Computed values

V4InGaN2 [P-6m2]
functional: r2SCAN
net spin moment: 0.00 Bohr magnetons per atom

Ag2Bi2S3Cl2 [P-1]
functional: HSE06
calculated smallest direct band-gap energy E_g,dir: 2.70 eV
calculated band gap with SOC: 2.09 eV
calculated spin-orbit-corrected direct band-gap energy: 2.27 eV

AuMg3N [Pm-3m, #221]
functional: r2SCAN
R at λ = 450 nm: 28 %
R at λ = 550 nm: 69 %
R at λ = 633 nm: 71 %
R at λ = 650 nm: 71 %

Au2TiZn [Fm-3m, #225]
functional: r2SCAN
d_NN(Au–Zn): 2.76 Å
d_NN(Ti–Au): 2.76 Å

Ca2PdZn16 [R3m]
functional: r2SCAN
Ca 3d contribution to N(E_F) in states per eV per Ca atom: 0.63
Pd 4d contribution to N(E_F) in states per eV per Pd atom: 0.18
Zn 3d contribution to N(E_F) in states per eV per Zn atom: 0.008

CF2MnO3Ra [P63/m, #176]
functional: r2SCAN+U
formation energy per atom: -2.71 eV atom⁻¹

La3O7Ta [P-1, #2]
functional: HSE06
calculated smallest direct band-gap energy E_g,dir: 5.18 eV
calculated band gap with SOC: 5.13 eV
calculated spin-orbit-corrected direct band-gap energy: 5.14 eV
experiment: La3O7Ta (orthorhombic weberite, Cmcm): band gap 4.6 eV

Cu2MgO12Si4 [P-1, #2]
functional: r2SCAN
calculated smallest direct band-gap energy E_g,dir: 1.41 eV